Si on C's site next to a vacancy of C in 4H-SiC in P63mc (4H polytype, charge +2, on the C site with 4 Si at 1.89 Å) was studied in r2SCAN meta-GGA (remark: such values missed their lab check; the frozen core may make Si's shifts 10 to 20% too large), where its initial-state shift in Si 2p core-electron binding energy (ΔCEBE) from its perfect-crystal value, for a single atom 1.3 Å from the defect center equals 0.74 eV, its initial-state shift in Si 2p core-electron binding energy (ΔCEBE) from its perfect-crystal value, for a single atom 1.5 Å from the defect center equals -1.65 eV, its initial-state shift in Si 2p core-electron binding energy (ΔCEBE) from its perfect-crystal value, for a single atom 2.6 Å from the defect center equals 1.47 eV, its Si 2p EB(defective) − EB(pristine), initial state only, single atom, 3rd highest value of 3 kinds of site at 2.7 Å from the defect centre equals 0.13 eV, its initial-state Si 2p core-level binding energy shift relative to the pristine crystal for an atom 2.7 Å from the defect center (2nd highest value among 3 inequivalent site types at that distance) equals 0.19 eV and its Si 2p binding energy shift from the defect-free crystal in the initial-state approximation, for one atom 2.7 Å from the defect centre (highest value of 3 site types at this distance) equals 1.61 eV.
A nearest-neighbor Pt_Si–In_Si pair in elemental silicon-I (charge state -1) was studied in r2SCAN meta-GGA (remark: such values missed their lab check; one k-point can split like atoms by about 0.3 eV; the frozen core may make Si's shifts 10 to 20% too large), where its initial-state Si 2p core-level binding-energy shift relative to the perfect crystal (single atom 2.8 Å from the defect center, lower value of the 2 inequivalent sites at that distance) equals -0.29 eV, its initial-state chemical shift of the silicon 2p binding energy, referenced to the perfect lattice, for the atom with the higher value of 2 distinct kinds lying 2.8 Å from the centre of the defect equals -0.06 eV, its initial-state shift in Si 2p core-electron binding energy (ΔCEBE) from its perfect-crystal value, for a single atom 2.9 Å from the defect center equals -0.89 eV, its average change in silicon 2p binding energy from its perfect-crystal value for 2 atoms 3.2 Å from the defect center (initial-state approximation) equals -0.58 eV, its initial-state shift in Si 2p core-electron binding energy (ΔCEBE) from its perfect-crystal value, for a single atom 3.3 Å from the defect center equals -0.71 eV and its initial-state shift in Si 2p core-electron binding energy (ΔCEBE) from its perfect-crystal value, for a single atom 3.8 Å from the defect center equals -0.16 eV.
S on O's site next to interstitial O in α-quartz SiO2 in P3221 (charge -2) was studied in r2SCAN meta-GGA (remark: such values missed their lab check; the frozen core may make Si's shifts 10 to 20% too large), where its initial-state shift in Si 2p core-electron binding energy (ΔCEBE) from its perfect-crystal value, for a single atom 0.7 Å from the defect center equals -2.20 eV, its initial-state shift in Si 2p core-electron binding energy (ΔCEBE) from its perfect-crystal value, for a single atom 3.0 Å from the defect center equals -1.55 eV, its initial-state shift in Si 2p core-electron binding energy (ΔCEBE) from its perfect-crystal value, for a single atom 3.1 Å from the defect center equals -1.45 eV, its initial-state shift in Si 2p core-electron binding energy (ΔCEBE) from its perfect-crystal value, for a single atom 3.7 Å from the defect center equals -2.50 eV, its initial-state shift in Si 2p core-electron binding energy (ΔCEBE) from its perfect-crystal value, for a single atom 4.0 Å from the defect center equals -1.63 eV and its initial-state shift in Si 2p core-electron binding energy (ΔCEBE) from its perfect-crystal value, for a single atom 4.1 Å from the defect center equals -1.61 eV.
Within r2SCAN meta-GGA, a nearest-neighbor Va_N–B_Si pair in β-trisilicon tetranitride (charge q = +2, host site N (CN 3, d(N–Si) = 1.73 Å)) (remark: such values missed their lab check; the frozen core may make Si's shifts 10 to 20% too large) is found to have an average change in silicon 2p binding energy from its perfect-crystal value for 2 atoms 2.9 Å from the defect center (initial-state approximation) of 0.89 eV, an initial-state shift in Si 2p core-electron binding energy (ΔCEBE) from its perfect-crystal value, for a single atom 3.1 Å from the defect center of 1.79 eV, an initial-state ΔEB(Si 2p) w.r.t. perfect crystal (avg. of 2 atoms at r = 3.2 Å from defect center, lower-valued of 2 site types at this r) of 0.73 eV, an initial-state chemical shift of the silicon 2p binding energy, referenced to the perfect lattice, for the atom with the higher value of 2 distinct kinds lying 3.2 Å from the centre of the defect of 1.76 eV and an average change in silicon 2p binding energy from its perfect-crystal value for 2 atoms 3.4 Å from the defect center (initial-state approximation) of 0.67 eV.